initially clean Si(100)-p(2×2) buckled-dimer surface with Cl at a coverage of 10.2 × 10¹⁴ cm⁻², one impact of a neutral 25 eV Kr atom, incident along the normal, on a line that passes 1.55 Å from Cl 0.7 Å below the top and 1.81 Å from Cl 1.9 Å below the top, slab at 0 K, depths below the host's highest atom, negative above it / r2SCAN molecular dynamics (remark: one trajectory, not a mean) / gain in potential energy (at 1.3 fs) -0.03 eV / gain in potential energy (at 9.8 fs) 0.04 eV / gain in potential energy (at 18.4 fs) 0.57 eV / gain in potential energy (at 27.2 fs) 2.63 eV / gain in potential energy (at 34.7 fs) 4.69 eV / gain in potential energy (at 36.7 fs) 4.87 eV
hydroxylated monoclinic HfO2(001) surface (7.6 bridging OH/nm²), C atom (in C5HF6O2; bonded to O and 2 C; one of 2 alike) of reacted hexafluoroacetylacetone (enol) (split into C5HF6O2 (on Hf) and H (on O)), coverage 0.95 per nm² / HSE06 ΔSCF on r2SCAN+rVV10 geometries (remark: not checked against measurements; other products may be lower; less sure, as electrons probably drifted into a level that the hole pulls down) / core-level C 1s binding-energy shift (relative to C bonded to O and 2 C in gaseous Hhfac, a mean over 2 such atoms) -1.78 eV
amorphous oxide of Ga and Zn in the atomic ratio 5:1, O atom (bonded to 3 Ga and 1 Zn; 3.63 Å from the defect) at an O vacancy (charge 0; the missing O was bonded to 3 Ga; nearest metals Ga at 1.5 Å, Ga at 1.6 Å, Ga at 2.2 Å, Ga at 3.1 Å and Zn at 3.5 Å) / LAK on r2SCAN geometries (remark: such values missed their lab check; a learned potential made the glass) / quadrupole coupling C_Q of ¹⁷O -1.53 MHz
titanium disilicide (Cmcm), Cr_Si, the lowest of the inequivalent sites / DFT-r2SCAN (remark: not checked against measurements) / solution energy (against bulk Cr and bulk Si) 0.92 eV
dissociation of adsorbed AlH(CH3)2 into adsorbed AlH(CH3) and CH3 on the Al/Co-terminated CoAl(110) surface bearing 6.6 CO per nm², 0.91 nm² cell / r2SCAN+rVV10//rev-vdW-DF2 (remark: this method puts whole depositions too far uphill; the slab's lower magnetic state isn't used) / reaction energy (each species adsorbed separately) -0.60 eV
TiF3-NHTi(OH)3 + H2O reaction (aq, Ti–N cleavage, cluster model of oxidized Ti nitride surface), 3 further explicit waters, in pure water, hydrolysis / LC-ωPBE-D3(BJ)/SMD//B3LYP-D4 (remark: this method missed its lab check; includes the metal's uptake of water; the metal may hold too few waters; forms with a further bridge, which can be much lower, were left out) / Gibbs energy of the reactant complex relative to the separated reactants (25 °C) -80.0 kJ/mol / Gibbs energy of the transition state relative to the separated reactants (Ti-N breaks, 25 °C) -47.1 kJ/mol / Gibbs energy of the product complex relative to the separated reactants (25 °C) -142.3 kJ/mol
Ga-site vacancy close to the Al2O3/In0.5Ga0.5As(001) interface (As-terminated substrate), 8.4 Å into the In0.5Ga0.5As from interface 2, the lower As-terminated (001) face of In0.5Ga0.5As against Al2O3, at a site bonded to 4 As, Fermi level at the VBM of In0.5Ga0.5As, against α-Ga / DFT-r2SCAN (remark: one site in one model; the defect moves or rebonds away from this site; not converged with the cell's size; not checked against measurements) / formation energy (charge +1) 2.67 eV
MoOF4* dissociation to MoOF3* + F* on Si/Mo(110) with 10.7 Si atoms/nm², 1.12 nm² cell / r2SCAN+rVV10//rev-vdW-DF2 (remark: the same calculation in rev-vdW-DF2 missed its lab check on clean surfaces' barriers; it binds differently on the clean surface) / energy of the transition state less that on the clean surface, both relative to the gas 3.04 eV
isolated system of one neutral phosphorus atom and one neutral manganese atom, lowest electronic state found, head-on collision, by centre-of-mass energy / scalar-relativistic CCSD(T) (remark: not checked against measurements; a point of its curve is missing) / distance of closest approach (at 30 eV) 1.162 Å
hafnium silicate (I4_1/amd), Ti_Hf, charge -1, spin 1/2, about D2d symmetry, nucleus: O with 1 Si at 1.61 Å, 1 Hf at 2.08 Å and 1 Ti at 2.27 Å, 2.27 Å from the atom with the most spin, mean of 4 alike / DD-PBE0 on HSE06 geometries / isotropic ¹⁷O hyperfine coupling a 1.86 MHz / axial ¹⁷O hyperfine coupling b (A∥ = a + 2b) -0.39 MHz / quadrupole coupling eQVzz/h of ¹⁷O -2.94 MHz / net spin on the atom (in its Voronoi cell) -0.001 electrons
[Fe(H2O)6]³⁺(aq) + C7H4O3²⁻(aq) ⇌ [Fe(C7H4O3)(H2O)4]⁺(aq) + 2 H2O, ligand, in any protonation state: salicylate / ωB97M-V/SMD//B3LYP-D4 with no outer waters (remark: this method missed its lab check; the method's mean absolute error on like measurements is 9.3 log units) / log10 of the binding constant at 25 °C 38.7 / standard Gibbs energy of reaction at 25 °C -220.8 kJ/mol
scandium trialuminide (Pm-3m), L12 structure, in shear on (001) along [110], other stresses relaxed / DFT-r2SCAN / volume change (at 21% shear strain) 4.5 %
reaction Al(N(CH3)2)Cl* → Al(N(CH3)2)* + Cl* on Al/Cu-terminated η2-CuAl(001) (axes b < c < a) / optB88-vdW//rev-vdW-DF2 (remark: the same calculation in rev-vdW-DF2 missed its lab check) / activation barrier from the adsorbed reactant 0.66 eV
the reaction WBr5(g) + 5/4 N2H4(g) → W(s) + 5/4 N2(g) + 5 HBr(g) / CCSD(T) with measured sublimation enthalpies / reaction enthalpy at 298 K -1.03 eV
SiO2(101) (α-cristobalite, single SiOH: 4.9 nm⁻²), C atom (in a molecule with no bond to the surface; bonded to 3 H and C) of intact adsorbed RuCpEt(CO)2, coverage 0.61 per nm² / r2SCAN+rVV10 / shortest bond length C-H 1.09 Å / longest bond length C-H 1.10 Å / bond length C-C 1.52 Å / height above the adsorbate-free surface's top heavy atom 5.6 Å
ordered Hf0.5Zr0.5O2 (Pc), (Ga_Hf–Y_Hf) defect complex, polar orthorhombic phase, Hf and Zr in alternate (001) planes, charge -1, spin 1/2, about C1 symmetry, nucleus: Y with 7 O at 2.15 to 2.52 Å, part of the defect, 2.52 Å from the atom with the most spin / PBEsol on HSE06 geometries (remark: a lower, rearranged state exists) / net spin on the atom (in its Voronoi cell) 0.001 electrons